Simulation summary

Crystal & Case & Method & Remark & Result \\
\hline
bare Pt(111) & N atom (bonded to 2 H and C) of intact adsorbed aniline, coverage 0.94 per nm² & r2SCAN on r2SCAN+rVV10 geometries & - & Bader charge of N (ground state) -1.30 e; Bader charge of N (with the core hole, counting its charge) -1.32 e; adsorbate's gain of Bader electrons with the core hole (which overstates the charge transfer) 0.67 \\
gaseous Ti(NHtBu)(OMe)3⁺ & doublet, cation of: (tert-butylamido)trimethoxotitanium & ωB97X-D3(BJ) & - & Ti-N distance 2.106 Å; Ti-O distance (center to ligand) 1.750 Å; smallest N-Ti-O angle 103 degrees; largest N-Ti-O angle 107 degrees; smallest O-Ti-O angle 113 degrees; largest O-Ti-O angle 114 degrees \\
gaseous BCl2(NHtBu) & name: (tert-butylamino)dichloroborane & CCSD(T)//ωB97X-D3(BJ) & not checked against measurements & adiabatic ionization energy 9.42 eV \\
(111) surface of CdF2 & reaction Cd* + F* + SiH4(g) → CdH* + SiH3F(g) at a top Cd atom (originally bonded to 7 F), surface unit cell of 1.50 nm² & ωB97M-V//r2SCAN+rVV10 & not checked against measurements; a state may be metastable & reaction energy of the ligand's uptake 0.34 eV \\
zinc-blende GaAs & migration of the Mo interstitial, path: the lowest for long-range travel, charge 0 & DFT (r2SCAN) & a change of spin could lower the barrier; this method missed its lab check & migration barrier at a hydrostatic volume change of -1.5% 1.371 eV; migration barrier at a hydrostatic volume change of +1.5% 1.116 eV; migration barrier at -2% biaxial strain in the (001) plane in the most favourable orientation 1.349 eV; migration barrier at +2% biaxial strain in the (001) plane in the most favourable orientation 0.992 eV; migration barrier at -1% strain under uniaxial stress along [110] in the most favourable orientation 1.247 eV; migration barrier at +1% strain under uniaxial stress along [110] in the most favourable orientation 1.168 eV \\
α-AlF3(01-12) (CN = 5 site) & ligand transfer F* + AlCl(CH3)2 → Cl* + AlF(CH3)2, which hands Cl to a top Al atom (originally bonded to 5 F), surface unit cell of 1.92 nm² & rev-vdW-DF2//r2SCAN+rVV10 & not checked against measurements & adsorption energy before reaction (negative if bound) -1.92 eV \\
indium zinc oxide (amorphous, 1 In per 2 Zn) & O atom (bonded to 4 Zn at 1.88 to 2.12 Å), quenched, defect-free, sample ID 3 & DFT (r2SCAN) & such values missed their lab check; a learned potential made the glass & quadrupole coupling C_Q of ¹⁷O 2.19 MHz; field-gradient asymmetry η 0.53 \\
SiMe3(NHSiMe3) adsorbed on bare TiN(111), ending in Ti & molecular adsorption, coverage 0.68 nm⁻² & rev-vdW-DF2 & at best metastable, as a reacted form is lower in r2SCAN+rVV10 & shortest bond from adsorbate N to surface Ti 2.41 Å \\
indium gallium oxide (amorphous, 3 In per 1 Ga) & In atom (bonded to 6 O; 3.95 Å from the defect) at an O vacancy holding one H (charge +1; as H on metal; the missing O was bonded to 3 In and 1 Ga; nearest metals In at 2.0 Å, In at 2.4 Å, Ga at 2.5 Å, In at 2.6 Å and In at 2.8 Å) & DFT (r2SCAN) & not checked against measurements; a learned potential made the glass; includes a lasting rearrangement of the glass; without the cell's charged background, about 0.2 eV higher per unit of positive charge; with the core hole its sign may differ & initial-state In 1s binding-energy shift (relative to its element's mean in the defect-free film) 0.18 eV; initial-state In 1s binding-energy shift (relative to the same atom without the defect) 0.04 eV \\
Si substituting for Cu at the coincidence interface of Al-terminated θ-CuAl2(001) with Ti(0001) & one solute per 1.08 nm² of interface, lattice-matched at 3:15 surface cells with a 15° twist, mismatch strain of 0.1% and -3.6% taken up by Ti & DFT (r2SCAN) & not checked against measurements; an idealized interface, with no sites tried inside the Ti; the partner has distorted; the host has moments that may be an artifact; the interface was relaxed in a higher electronic state; the conductor would break within itself first; the fracture surfaces are metastable & free-surface segregation energy from a substitutional site in bulk CuAl2 (negative if bound) (solute on the CuAl2 fracture surface) -0.01 eV \\
SiH3[N(CH3)2] adsorbed on clean GaP(110) & molecular adsorption, coverage 0.80 nm⁻² & ωB97M-V//r2SCAN+rVV10 & the same calculation in r2SCAN+rVV10 missed its lab check & adsorption energy (negative if bound) -1.12 eV \\
slab of Ge(111) whose top-layer atoms are each capped with one H & etch step (*Ge)GeCl3 → *GeCl + GeCl2(g) (GeCl2 leaving; once the site has reacted with 2 HCl), 1.25 nm² supercell & RPBE//r2SCAN+rVV10 & r2SCAN+rVV10 missed its lab check on barriers & activation barrier 0.53 eV; overall barrier (largest rise from any state to a later one, desorption included) 0.53 eV \\
gas-phase dissociative ionization e⁻ + Ti(C5Me5)H3 → Ti(C5Me5)H2 + H⁺ + 2 e⁻ & - & r2SCAN-D4//ωB97X-D3(BJ) & not checked against measurements & thermochemical threshold energy at 0 K 16.17 eV \\
gallium zinc oxide (amorphous, 1 Ga per 1 Zn) & O atom (neighbours Ga at 1.83 Å (which has 4 O), Ga at 1.83 Å (4 O), Zn at 2.05 Å (5 O)), undefected host, quenched structure no. 1, broadening width 1 eV, energies corrected to reproduce the experimental peak in ZnO & r2SCAN with half a core hole & such values missed their lab check; a learned potential made the glass & onset of the O K-edge absorption (where the cross-section reaches 0.25 Mb) 532.71 eV; centroid of the O K-edge absorption (over 528 to 548 eV) 539.15 eV; peak energy of the O K-edge absorption (1st of 3 peaks) 535.7 eV; peak energy of the O K-edge absorption (2nd of 3 peaks) 537.7 eV; peak energy of the O K-edge absorption (3rd of 3 peaks) 540.9 eV \\
MgZnO2 (Pmc21) with Zr on 12.5% of the Mg sites (2.6×10²¹ cm⁻³) & ordered alloy, periodic array of neutral dopants, at the undoped r2SCAN lattice, site symmetry m, no spin-orbit coupling & LAK on r2SCAN geometries & not checked against measurements; the host is distorted throughout the cell; another form is close in energy, and other methods may prefer it & shift on doping of the lowest level into which the valence band edge splits -0.437 eV; spectral weight of the lowest level into which the valence band edge splits 31 %; shift on doping of the second-lowest level into which the valence band edge splits -0.023 eV; spectral weight of the second-lowest level into which the valence band edge splits 43 % \\
cubic CaF2 & Na_Ca, spin magnetic moments of 1 and 0 μB in charge states 0 and -1, respectively & hybrid DFT (HSE06) & from an extrapolated curve; such barriers missed their lab check, and real ones can be far lower & Marcus capture barrier (electron capture at charge 0) 2.42 eV; Marcus capture barrier (hole capture at charge -1) 0.25 eV \\